Simulation summary

Calculations on the removal of one surface atom as InF3(g) on (111) surface of cubic bixbyite In2O3, initially clean, after substitution of 2 F for each of 5.1 O atoms per nm² (cell area 1.78 nm²) with HSE06//r²SCAN+rVV10 (remark: not checked against measurements; a rebuilt layer, which a real surface needn't reach; an upper bound) yield a removal energy (at the easiest site found, with any ligands taken from the surface) of 4.36 eV.